First-principles data

With rev-vdW-DF2, we obtain for the reaction SiHOC(CH3)(CHC(CH3)(O))* → acac* + SiH* on Mo(321) (acac: acetylacetonate) (remark: not checked against measurements) a surface reaction energy ΔE, each adsorbate in its own cell of -0.65 eV.

Calculations on *SiH2N(CH3)2 → *N(CH3)2 + *SiH2 on the Si-terminated (110) facet of Mo5Si3 with r²SCAN+rVV10//rev-vdW-DF2 (remark: not checked against measurements) yield a surface reaction energy ΔE, each adsorbate in its own cell of -0.14 eV.

With rev-vdW-DF2, we obtain for the reaction Al(EtCp)(CH3)* → Al(EtCp)* + CH3* on Al/Co-terminated CoAl(110) (remark: this method puts whole depositions too far uphill) a surface reaction energy ΔE, each adsorbate in its own cell of 0.17 eV.

Calculations on CCHCHC* dissociation into CHCHC* and C* on Ru(10-11) with r²SCAN+rVV10//rev-vdW-DF2 (remark: not checked against measurements) yield a surface reaction energy ΔE, each adsorbate in its own cell of -0.33 eV.

With RPBE//rev-vdW-DF2, we obtain for the splitting of adsorbed Ta(NH2)Br3 into adsorbed Ta(NH2)Br2 and one bromine adatom on the nitrogen-terminated (10-11) plane of epsilon-phase TaN (remark: this method puts whole depositions too far uphill) a surface reaction energy ΔE, each adsorbate in its own cell of -0.84 eV.

Calculations on the reaction [C4H7O]* + RuCp2 → C5H5* + [C4H7O]Ru(C5H5)* (RuCp2 = bis(cyclopentadienyl)ruthenium) at a full inhibitor layer of butanal (bound by butanal → C4H7O* + ½ H2; 5.6 per nm²), less one molecule per cell, on clean TiN(100) (1.78 nm² cell) with rev-vdW-DF2//r²SCAN+rVV10 (remark: not checked against measurements) yield a ΔE_rxn (separated reactants → adsorbed products) of 1.82 eV.

Calculations on the reaction C2H3O2* → CH3* + CO2 at a full inhibitor layer of acetic acid (bound by AcOH → C2H3O2* + ½ H2; 7.4 per nm²) on clean W(110) (1.48 nm² cell) with r²SCAN+rVV10 (remark: this method missed its lab check on layers' densities and losses) yield a ΔE_rxn to the adsorbed products of 2.95 eV, a ΔE_rxn (separated products) of 2.97 eV and an energy cost of desorbing the volatile by-product of 0.02 eV.

Calculations on the reaction MoO2Cl2 → MoO2Cl2* (in which the surface's O-Si bond parts) at a full inhibitor layer of aniline (bound by aniline → C6H6N* + H*; 1.4 per nm²), less one molecule per cell, on dried amorphous SiO2 surface exposing strained Si sites (free OH density 1.4 nm⁻²) (1.45 nm² cell) with optB88-vdW//r²SCAN+rVV10 (remark: not checked against measurements; one patch of a glass that a learned potential made; the slab has a lower form) yield a ΔE_rxn (separated reactants → adsorbed products) of -1.98 eV.

Calculations on CH3CH(CH3)NC(CH3)NC(CH2)CH2(ads) → CH3C(CH3)NC(CH3)NC(CH2)CH2(ads) + H(ads) on the Cu(111) surface with r²SCAN+rVV10//rev-vdW-DF2 (remark: not checked against measurements) yield a surface reaction energy ΔE, each adsorbate in its own cell of 0.79 eV.

With rev-vdW-DF2 on r²SCAN+rVV10 geometries, we obtain for the reaction Ca-O + H2O → Ca-OH + H-O of one molecule with one Ca-O bond in CaMgSi2O6 glass (at one 2.36 Å bond picked as typical, with the attacked Ca bonded to 6 O, and the leaving O to 1 Si, 1 Mg and 1 Ca at angles of 104° and 129° to the bond) (remark: the same calculation in r2SCAN+rVV10 missed its lab check on reaction energies; a learned potential made the glass; other bonds change too; the search is unsure in glasses with a metal; the attacked bond doesn't fully break) a net reaction energy E_rxn (reference: molecule in vacuum and empty glass matrix, negative values favorable) of 0.79 eV.

Calculations on the reaction W(N(CH3)2)2* + H* → W(N(CH3)2)* + HN(CH3)2* on Si-terminated tetragonal WSi2(112) with rev-vdW-DF2 (remark: this method puts whole depositions too far uphill) yield a surface reaction energy ΔE, each adsorbate in its own cell of 0.43 eV.

Calculations on the reaction [C5H13O2Si]* + Ru(tmm)(CO)3 → [C5H13O2Si]Ru(tmm)(CO)2* + CO (Ru(tmm)(CO)3 = tricarbonyl(trimethylenemethane)ruthenium) at a full inhibitor layer of trimethoxy(propyl)silane (bound by Si(nPr)(OMe)3 + H* → SiC5H13O2* + CH4O; 1.6 per nm²), less one molecule per cell, on amorphous Ta2O5 with 4.7×10¹⁴ OH/cm² (1.27 nm² cell) with r²SCAN+rVV10 (remark: not checked against measurements; one patch of a glass that a learned potential made; the slab has a lower form) yield a ΔE_rxn (separated reactants → adsorbed products) of 0.73 eV and a ΔE, separated reactants → separated products of 1.05 eV.

Calculations on RhCl(PF3)2* + Al(CH3)2* → Al(CH3)2Cl* + Rh(PF3)2* on Rh(211) with optB88-vdW//rev-vdW-DF2 (remark: this method puts whole depositions too far uphill; a bond is so stretched that an adsorbate may be little more than its pieces) yield a surface reaction energy ΔE, each adsorbate in its own cell of -0.20 eV.

With RPBE//rev-vdW-DF2, we obtain for the dissociation of adsorbed HCl into adsorbed Cl and H on Si-terminated NiSi2(111) (remark: not checked against measurements) a surface reaction energy ΔE, each adsorbate in its own cell of -1.24 eV.

Calculations on Ta(CO)* dissociation to Ta* + CO* over Al-terminated Al3Ta(110) with r²SCAN+rVV10//rev-vdW-DF2 (remark: this method puts whole depositions too far uphill) yield a surface reaction energy ΔE, each adsorbate in its own cell of 1.44 eV.

Calculations on the reaction Ni(tmeda)Cl* + AlH(CH3)2Cl* → Ni(tmeda)(CH3)Cl* + AlH(CH3)Cl* on Al/Ni-terminated NiAl(110) (tmeda: tetramethylethylenediamine) with optB88-vdW//rev-vdW-DF2 (remark: this method puts whole depositions too far uphill; a bond is so stretched that an adsorbate may be little more than its pieces) yield a surface reaction energy ΔE, each adsorbate in its own cell of 0.32 eV.

With rev-vdW-DF2 on r²SCAN+rVV10 geometries, we obtain for the reaction Si-N + HF → Si-F + H-N of one molecule with one Si-N bond in amorphous Si44N62H26 (a model of SiN:H at 20 at.% H concentration) (at one 1.76 Å bond picked as typical, with the attacked Si bonded to 4 N, and the leaving N to 3 Si at angles of 120° and 122° to the bond) (remark: the same calculation in r2SCAN+rVV10 missed its lab check on reaction energies; the glass is a bond-switching model; other bonds change too; the attacked bond doesn't fully break) a net reaction energy E_rxn (reference: molecule in vacuum and empty glass matrix, negative values favorable) of 0.56 eV.

With HSE06-D3(BJ)//r²SCAN+rVV10, we obtain for the etch step (*Ge)SiCl3 + HCl(g) → *GeH + SiCl4(g) (HCl breaking the last Si-Ge back bond; once the site has reacted with 2 Cl2; Ge in place of two of the site's Si neighbours) on Cl-terminated Si(100)-(2×1), one Cl per dimer atom (1.18 nm² cell) (remark: not checked against measurements; includes the strain of a crowded layer; other bonds change too) an E_rxn, isolated reactants to isolated products of -2.42 eV, a reaction energy from the separated reactants to the adsorbed products, before desorption of -2.86 eV and an energy of the desorbed gaseous product relative to its adsorbed state of 0.44 eV.

Calculations on the reaction CNH2* → CNH* + H* on Si-terminated MnP-type RhSi(011) (axes b < a < c) with RPBE//rev-vdW-DF2 (remark: not checked against measurements) yield a surface reaction energy ΔE, each adsorbate in its own cell of 0.01 eV.

Calculations on ring cleavage of surface-bound cyclo[C(CH2CH3)(O)CHCHCHCH] to give the open-chain species CH3CH2C(O)CHCHCHCH* on Ir(111) with optB88-vdW//rev-vdW-DF2 (remark: not checked against measurements) yield a surface reaction energy ΔE, each adsorbate in its own cell of -0.16 eV.

Calculations on MoO2(NH2)Br2* → MoO2Br2* + NH2* on the Mo/N-terminated β-Mo2N(001) surface with optB88-vdW//rev-vdW-DF2 (remark: this method puts whole depositions too far uphill) yield a surface reaction energy ΔE, each adsorbate in its own cell of -0.65 eV.

With rev-vdW-DF2//r²SCAN+rVV10, we obtain for the reaction O-H* + SiH3(NiPr2) → O-SiH3* + HNiPr2 (first ligand exchange) on Ge(100)-(2×1), with one OH and one H on each dimer, and every OH on the same side of the row (1.28 nm² cell) (remark: not checked against measurements; the by-product is still bonded) a reaction energy from separated reactants to adsorbed products, before desorption of -0.50 eV.

Calculations on CH2NCH* dissociation to CHNCH* + H* on the IrAl(110) surface exposing both Al and Ir with r²SCAN+rVV10//rev-vdW-DF2 (remark: not checked against measurements) yield a surface reaction energy ΔE, each adsorbate in its own cell of -0.51 eV.

With optB88-vdW//rev-vdW-DF2, we obtain for the reaction Ti(N(CH3)2)3(Cp)* → Ti(cyclo[CCHCHCHCH])(N(CH3)2)3* + H* on Al-terminated Al3Ti(110) (remark: this method puts whole depositions too far uphill) a surface reaction energy ΔE, each adsorbate in its own cell of 0.03 eV.